Computed values

Task: estimate the ωB97M-V//r2SCAN+rVV10 result for HfCl4 adsorbed on a full inhibitor layer of butylphosphonic acid (bound by BuPO3H2 + OH* → PC4H10O3* + H2O; 3.4 per nm²), less one molecule per cell, on amorphous SiO$_{2}$ with 4.1 OH/nm² (1.45 nm² cell) (remark: not checked against measurements; one patch of a glass that a learned potential made; the slab has a lower form).
Answer: energy change on adsorption of the intact molecule (negative if bound) -2.63 eV